Simulation summary

With BEEF-vdW, we obtain for a Hᵢ⁰ center in trigonal Cu₂RuBa₃O₉ [P3̄m1] (relative to the pure elements, supercell of 30 atoms) (remark: doubtful: it includes the strain energy of another functional's geometry) a defect formation enthalpy ΔH_f of -0.64 eV.

With r2SCAN meta-GGA, we obtain for a V_{Te}⁰ center (next to 5 La and 1 Sr) in tetragonal La₄SrTe₅ [I4/mmm] (relative to the pure elements, supercell of 30 atoms) a defect formation enthalpy ΔH_f of 4.60 eV.

Calculations on a neutral In-on-As antisite (site 3 of 6) in In6GaNAs6 [Cm] (42-atom cell, from the pure elements) with r2SCAN meta-GGA yield a defect formation enthalpy ΔH_f of 2.32 eV.

With vdW-DF3-opt2, we obtain for a V_{Mg}⁰ center (site 2 of 2) in monoclinic Hg₅Mg₂Te₇ [Cm] (relative to the pure elements, supercell of 42 atoms) (remark: doubtful: it includes the strain energy of another functional's geometry) a defect formation enthalpy ΔH_f of 3.36 eV.

Calculations on a neutral Ti-on-Pb antisite (site 2 of 3) in Pb3Zr2TiO9 [P3m1] (30-atom cell, from the pure elements) with DFT (PBEsol) yield a defect formation enthalpy ΔH_f of -0.20 eV.

Calculations on a V_{In}⁰ center (site 7 of 7) in monoclinic In₇P₂Sb₅ [Cm] (relative to the pure elements, supercell of 42 atoms) with DFT (PBEsol) yield a defect formation enthalpy ΔH_f of 2.30 eV.

Calculations on a Vac_{V}⁰ center (site 3 of 3) in monoclinic V₅TaC₆ [C2/m] (relative to the pure elements, supercell of 36 atoms) with HSE06 hybrid DFT (remark: doubtful: it includes the strain energy of another functional's geometry) yield a defect formation enthalpy ΔH_f of 4.85 eV.

With PBEsol+D3(BJ), we obtain for a V_{In}⁰ center (site 2 of 3) in trigonal Ga₅In₃TeSe₇ [P3m1] (relative to the pure elements, supercell of 48 atoms) (remark: doubtful: it includes the strain energy of another functional's geometry) a defect formation enthalpy ΔH_f of 2.06 eV.